Calculated properties

When Si2CGe (Cm) (-3.6% biaxial strain in the (010) plane, other dimensions held) is calculated with PBE (remark: doubtful), the E(ε) − E(0) is 43.05 meV per atom. We ran PBE on cubic CsPbBr3 (Pm-3m) (+2% uniaxial strain along [110]) and found that its E(ε) − E(0) is 0.766 meV per atom and its uniaxial normal stress (compression negative) is 0.292 GPa. We ran WC on zinc-blende ZnS (F-43m) (ε_[111] = +2.4%, uniaxial) and found that its E(ε) − E(0) is 4.190 meV per atom and its uniaxial normal stress (compression negative) is 2.909 GPa. We ran GFN1-xTB (tight binding) on ordered Hf0.25Ti0.75O2 (P2) (ε_[001] = +1%, uniaxial) and found that its E(ε) − E(0) is 0.602 meV per atom and its uniaxial normal stress (compression negative) is 1.942 GPa. When AuCuIn2O4 (gold copper indium oxide) (C2/m) (-2.4% axial strain along [100] at fixed cross-section) is calculated with PBEsol, the E(ε) − E(0) is 9.063 meV per atom and the uniaxial normal stress (compression negative) is -8.228 GPa. We ran PBE+D3(BJ) on tungsten(IV) sulfide (P63/mmc) (+1.2% (0001) biaxial strain) and found that its E(ε) − E(0) is 4.359 meV per atom and its direction-averaged in-plane stress σ_ip (positive for tension) is 3.487 GPa. When fluorite-type cobalt disilicide (Fm-3m) (+2.25% [110]/[001] shear strain) is calculated with PET-MAD-S 1.6 (machine-learned potential), the E(ε) − E(0) is 1.609 meV per atom and the shearing stress is 1.886 GPa. When HgZn2S3 (mercury zinc sulfide) (P3m1) ((0001) in-plane biaxial strain of +1%, no out-of-plane cell relaxation) is calculated with Stillinger-Weber (force field), the E(ε) − E(0) is 2.662 meV per atom and the direction-averaged in-plane stress σ_ip (positive for tension) is 1.954 GPa. When HfPtSi (Pnma) (+1% biaxial strain in the (001) plane) is calculated with PET-OMat-S+D3(BJ) (machine-learned potential), the E(ε) − E(0) is 3.596 meV per atom and the direction-averaged in-plane stress σ_ip (positive for tension) is 3.580 GPa. When face-centered cubic elemental lithium (+2% (111) biaxial strain) is calculated with MEAM (force field), the E(ε) − E(0) is 1.450 meV per atom and the direction-averaged in-plane stress σ_ip (positive for tension) is 0.523 GPa. When GaAl2As3 (gallium aluminum arsenide) (I-4m2) (+1% (001) biaxial strain) is calculated with MACE-MPA-0 (machine-learned potential), the E(ε) − E(0) is 1.354 meV per atom and the direction-averaged in-plane stress σ_ip (positive for tension) is 0.908 GPa. We ran PBE+D3(BJ) on ordered InSe0.75S0.25 (P3m1) ((0001) in-plane biaxial strain of +2%, no out-of-plane cell relaxation) and found that its E(ε) − E(0) is 5.012 meV per atom and its direction-averaged in-plane stress σ_ip (positive for tension) is 1.642 GPa. When C11b niobium disilicide (I4/mmm) (+0.5% (001) biaxial strain) is calculated with PET-OMat-S (machine-learned potential), the E(ε) − E(0) is 0.767 meV per atom and the direction-averaged in-plane stress σ_ip (positive for tension) is 1.643 GPa. We ran MACE-MPA-0 (machine-learned potential) on KLaSiS4 (P21/m) (ε_[100] = -1.5%, uniaxial) and found that its E(ε) − E(0) is 0.802 meV per atom and its uniaxial normal stress (compression negative) is -0.629 GPa. When YScInN3 (yttrium scandium indium nitride) (P-3m1) (+2% (0001) biaxial strain) is calculated with PET-OMAD-S (machine-learned potential), the E(ε) − E(0) is 11.55 meV per atom and the direction-averaged in-plane stress σ_ip (positive for tension) is 7.097 GPa. When ordered Ge0.5Si0.5O2 (C2) (-1.2% (001) biaxial strain) is calculated with MACE-MPA-0 (machine-learned potential), the E(ε) − E(0) is 0.995 meV per atom and the direction-averaged in-plane stress σ_ip (positive for tension) is -0.814 GPa. When CsKO (cesium potassium oxide) (F-43m) ((111) in-plane biaxial strain of +1.6%, no out-of-plane cell relaxation) is calculated with LDA, the E(ε) − E(0) is 2.087 meV per atom and the direction-averaged in-plane stress σ_ip (positive for tension) is 0.976 GPa. We ran PBE on ordered Sn0.5Ge0.25Si0.25 (Pmm2) (ε_[001] = -1%, uniaxial) and found that its E(ε) − E(0) is 0.564 meV per atom and its uniaxial normal stress (compression negative) is -0.600 GPa. When CuAlTi2O6 (R3) (-1.5% biaxial strain in the (0001) plane) is calculated with r²SCAN, the E(ε) − E(0) is 6.347 meV per atom and the direction-averaged in-plane stress σ_ip (positive for tension) is -7.069 GPa. When an isolated sheet of MoReS4 (molybdenum rhenium sulfide) (+1.5% in-plane biaxial strain) is calculated with MACE-MPA-0 (machine-learned potential), the E(ε) − E(0) is 8.307 meV per atom and the avg. in-plane σ_2D (tension > 0) is 2.824 N/m. We ran SevenNet-l3i5 (machine-learned potential) on CaF2-type nickel disilicide (+1.5% [001]/[110] shear strain) and found that its E(ε) − E(0) is 0.217 meV per atom and its shearing stress is 0.348 GPa. We ran vdW-DF on Ti2TaNi2PdGe3 (Amm2) ((001) in-plane biaxial strain of +1.5%, no out-of-plane cell relaxation) and found that its E(ε) − E(0) is 7.854 meV per atom and its direction-averaged in-plane stress σ_ip (positive for tension) is 4.777 GPa. When ordered WSe1.25Te0.75 (P3m1) ((0001) in-plane biaxial strain of +1.5%, no out-of-plane cell relaxation) is calculated with PET-MAD-S 1.6+D3(BJ) (machine-learned potential), the E(ε) − E(0) is 5.570 meV per atom and the direction-averaged in-plane stress σ_ip (positive for tension) is 2.557 GPa. We ran GFN1-xTB (tight binding) on Ti2CN (P-3m1) (ε_[0001] = +1.5%, uniaxial) and found that its E(ε) − E(0) is 3.017 meV per atom and its uniaxial normal stress (compression negative) is 5.739 GPa. We ran PBEsol on an isolated sheet of ordered ZrPCl0.5Br0.5 (-1% in-plane biaxial strain) and found that its E(ε) − E(0) is 1.392 meV per atom and its avg. in-plane σ_2D (tension > 0) is -0.213 N/m. We ran LDA on YGe2SbTe5 (P3m1) (+0.8% uniaxial strain along [0001]) and found that its E(ε) − E(0) is 0.299 meV per atom and its uniaxial normal stress (compression negative) is 0.490 GPa. We ran PET-OMat-S (machine-learned potential) on ordered Sn0.5GeSi1.5N4 (Pm) (ε_[001] = +1%, uniaxial) and found that its E(ε) − E(0) is 0.818 meV per atom and its uniaxial normal stress (compression negative) is 2.211 GPa. When ordered Cd0.6Hg0.4S0.4Te0.6 (Cm) (-1.5% (001) biaxial strain) is calculated with LDA, the E(ε) − E(0) is 2.097 meV per atom and the direction-averaged in-plane stress σ_ip (positive for tension) is -0.769 GPa. We ran GFN1-xTB (tight binding) on SnSi5 (tin silicide) (C2/m) ((100) in-plane biaxial strain of +3%, no out-of-plane cell relaxation) and found that its E(ε) − E(0) is 21.94 meV per atom and its direction-averaged in-plane stress σ_ip (positive for tension) is 4.578 GPa. When NaCO2 (P21/c) (+1% uniaxial strain along [010], other dimensions held) is calculated with PBEsol, the E(ε) − E(0) is 0.205 meV per atom and the uniaxial normal stress (compression negative) is 1.002 GPa. We ran rev-vdW-DF2 on tetrachlorotitanium (P2/c) (-2.4% (001) biaxial strain) and found that its E(ε) − E(0) is 2.759 meV per atom and its direction-averaged in-plane stress σ_ip (positive for tension) is -0.646 GPa. We ran PBE on tetragonal NbRu (ε_[110] = +1.2%, uniaxial) (remark: doubtful) and found that its E(ε) − E(0) is 0.940 meV per atom.